Calculated properties

r2SCAN run on amorphous In-Ga-Zn-O (In:Ga:Zn = 3:1:2), O atom (bonded to 3 In and 1 Zn; to 2 In and 1 Zn without the defect; 3.31 Å from the defect) at interstitial H (charge +1; as a hydroxyl; nearest metals Zn at 2.2 Å, Ga at 2.5 Å, In at 2.6 Å, In at 2.9 Å and In at 2.9 Å) (remark: such values missed their lab check; a learned potential made the glass) finished: NQCC C_Q for ¹⁷O = 1.48 MHz, η_Q = 0.86
HSE06-D3(BJ)//r2SCAN+rVV10 run on HfF₄(100) carrying one additional HfF₄ formula unit, ligand transfer F* + Hhfac → hfac* + HF, which hands hfac to the added Hf atom (originally bonded to 6 F), lateral cell area of 1.52 nm² (remark: r2SCAN+rVV10 missed its lab check on barriers; a lower path may exist; the product has a lower form) finished: overall barrier including desorption (largest rise from any state to a later one) = 1.00 eV
r2SCAN+rVV10 run on fluorinated α-Al₂O₃(0001) (15.3 bridging F/nm²) after adsorption of 4.4 HF/nm², lateral cell area of 1.37 nm² (remark: a rebuilt layer, which a real surface needn't reach) finished: q_H from Bader charge analysis, averaged over added H with 1 O in the first coordination shell = 0.68 e, average H–O distance for added H with 1 bonded O neighbours = 1.021 Å
optB88-vdW//rev-vdW-DF2 run on an adlayer of SiCl on Co(0001), 0.85 nm² cell (remark: not checked against measurements; the program warned about an electronic state) finished: adlayer energy of formation normalized per adsorbate, 8.2 adsorbates per nm², reference gases SiH₄, HCl and H₂ = -1.99 eV
harmonic transition-state theory on r2SCAN+rVV10//rev-vdW-DF2 run on elementary step CH₃CH₂OH* + F* → CH₃CH₂O* + HF* on Rh(111) (remark: the same calculation in rev-vdW-DF2 missed its lab check on barriers; the slab's lower magnetic state isn't used) finished: log10 of the backward rate constant in site⁻¹ s⁻¹ at 300 °C and unit coverages = 11.4
ωB97M-V//ωB97X-D3(BJ) run on gas-phase ion-pair formation e⁻ + Si(nPr)(OMe)2 → Si(OMe)2⁺ + nPr⁻ + e⁻ (remark: not checked against measurements) finished: 0 K thermochemical limit for the reaction = 10.08 eV
r2SCAN+rVV10 run on TiN(111), with a full layer of O in the places of the next N, and H on one O in three, surface O atom (bonded to 3 Ti, and to Hf of the adsorbate; level with the adsorbate-free surface's top heavy atom; one of 3 alike) beside the adsorbed product of the step O-H* + HfCl4 → O-HfCl3* + HCl, coverage 1.08 per nm² (remark: an idealized termination; the product may have lower forms) finished: minimum O–Ti bond length = 2.04 Å, d_max(O–Ti) = 2.07 Å, O(surface)-Hf(adsorbate) bond distance = 2.24 Å
ωB97M-V//ωB97X-D3(BJ) run on gas-phase dissociative ionization e⁻ + SnH2(thf) → SnH(thf)⁺ + H + 2 e⁻, thf: tetrahydrofuran (remark: not checked against measurements) finished: 0 K thermochemical limit for the reaction = 8.49 eV